Simulation summary

At the DD-r2SCAN level, N replacing O complexed with Zn replacing In (N_O–Zn_In) in bixbyite In2O3 (global-minimum configuration found for each charge state) (remark: the supercell may bias an open shell's anisotropy; not checked against measurements) shows a lowest diagonal component of the elastic dipole tensor in its principal axes, for charge state +3 and a Fermi level at the valence band edge (positive if it swells the crystal) of 7.7 eV, an intermediate principal value of the elastic dipole tensor (positive = expansive) for charge state +3, Fermi level at the VBM of 10.9 eV and a most positive principal value of the elastic dipole tensor for charge state +3, Fermi level pinned at the VBM (positive for an expansive defect) of 16.5 eV.
According to r2SCAN+rVV10 on rev-vdW-DF2 geometries, an ordered monolayer of the carboxylic acid C7H5F9O2 (R-COOH → RCOO* + H*, R = 1H,1H,2H,2H-perfluorohexyl, H* on a surface anion) on uncovered (110) surface of SnO2 with the rutile structure (remark: this kind of calculation missed its lab check; sensitive to the slab's thickness) has a packing density with the lowest energy per molecule among 1.86, 2.33 and 3.11 of 1.86 molecules/nm².
According to r2SCAN+rVV10, the band of the Si-O stretch of O bonded to C and Si (mixed with the symmetric Si-C stretch of CH3 bonded to Si; one mode per cell) at the reacting site after the step O-H* + SiMe3(OEt) → O-SiMe2(OEt)* + CH4 on hydroxylated α-cristobalite SiO2(101) (single silanols, 4.9 OH/nm²) (in-plane cell area of 1.6 nm²) (remark: the product may have lower forms) has an average bond length for the stretching mode of 1.682 Å, a Cartesian interatomic force constant along the bond of 18.5 eV/Å² and a portion of the band attributable to the stated motion of 34 %.
At the DFT (PBEsol) level, the Ti adatom on Si-terminated C54 TiSi2(011) (top atoms shifted to the lowest form found in the cut's own cell, with a the shortest axis and c the longest) (remark: the same calculation in r2SCAN missed its lab check on pure metals' adatoms; its lowest form is Si vacancy plus Si adatom plus Ti adatom; a lower path may exist; a lower form of the defect may exist; this form of the face wouldn't be stable in equilibrium) shows an activation energy for migration along [-100] of 1.48 eV, an E_f + E_m, diffusion ∥ [-100], stoichiometric, 300 °C of 1.77 eV, a saddle-point energy E_sp for jumps parallel to [-100], measured from the unreconstructed defect of 1.32 eV, an activation energy for migration across [-100] of 1.51 eV, a ΔE_f + ΔE_m for diffusive transport perpendicular to [-100], stoichiometric crystal at 300 °C of 1.80 eV and a saddle-point energy for migration across [-100] relative to the path's lowest metastable state of 1.35 eV.
At the r2SCAN meta-GGA level, Cl diffusion along the Σ5 (210)[001] symmetric tilt grain boundary in fcc Au (remark: this method missed its lab check) shows a ΔE_sub of Cl relative to the most stable Cl state there of 0.07 eV, an energy of the Cl_Au–V_Au pair relative to the most stable Cl state there of 0.00 eV and an interstitial or interstitialcy Cl defect energy, with the most stable Cl state there as zero of 0.36 eV.
According to PBEsol on r2SCAN geometries, Ag on W's site in amorphous W39Si23N38 (mean over sites) (remark: not checked against measurements; a learned potential made the glass) has a ΔE_sub, reference: bulk Ag, bulk W of 1.22 eV.
According to r2SCAN meta-GGA, an extra H atom in amorphous TaC (in one cell, at the highest saddle of the easiest endless path, with nearby atoms C 1.44, Ta 1.86, Ta 1.88 Å away) (remark: a learned potential made the glass) has a partial charge on hydrogen from Bader analysis of -0.30 e, an estimated partial volume per H atom of 2.6 Å3 and a largest displacement magnitude among host atoms (on Ta) of 0.17 Å.
At the PBEsol ΔSCF on r2SCAN+rVV10 geometries level, a Ru atom (in a molecule with no bond to the surface; bonded to 10 C) of intact adsorbed (benzene)(1,3-cyclohexadiene)ruthenium on amorphous Al2O3 with a surface OH density of 7.2 nm⁻² (coverage 0.90 × 10¹⁴ cm⁻²) (remark: not checked against measurements; one small patch, and a learned potential made the glass; the surface is metastable, as it has a lower form; less sure for a transition metal in a compound) shows a core-level Ru 3d5/2 binding-energy shift (relative to Ru bonded to 10 C in gaseous Ru(C6H6)(chd)) of -0.58 eV.
At the CCSD(T)//ωB97X-D3(BJ) level, gaseous ScEt2(NH2) (name: amidodiethylscandium) (remark: not checked against measurements) shows an ionisation energy (vertical) of 8.03 eV, an adiabatic ionisation energy of 7.32 eV, an EA_ad (rearranged anion structure) of 0.36 eV and a VDE of the rearranged anion of 0.72 eV.
At the B2GP-PLYP-D3(BJ)//ωB97X-D3(BJ) level, the gas-phase dissociative electron attachment e⁻ + SeMe(tBu) → SeMe + tBu⁻ (remark: not checked against measurements) shows a thermodynamic threshold (T = 0 K) of 2.58 eV.
At the r2SCAN molecular dynamics level, the recoil ejection of Br from the surface of amorphous HfO2 slab, bare before 0.8 HBr per nm² were added (single trajectory, topmost Br bonded to 1 surface Hf atom and given 5.534 eV of kinetic energy along the outward normal, 1.19 nm² supercell, T = 0 K) (remark: the fragment may still share charge with the slab where its flight was stopped; a learned potential made the glass) shows a maximum restoring force on the Br atom of 1.92 eV/Å, an outward normal displacement of Br at peak force of 0.68 Å, a polar angle of the outgoing velocity as the Br comes free of 8 degrees, a lateral KE of the ejected Br as it comes clear of 0.04 eV, a slab KE as Br clears the surface of 0.15 eV and a largest slab-atom displacement at the moment the ejected Br comes clear of 0.57 Å.
According to CCSD(T)//ωB97X-D3(BJ), the vapor-phase ligand metathesis of SnH3(CH3) with BH3 giving SnH4 and BH2CH3 (remark: not checked against measurements; its basis overbinds saddles with such heavy atoms, so the barrier is probably too low) has a 298 K activation enthalpy for the singlet channel measured from the separated-reactant asymptote of 38.9 kJ/mol.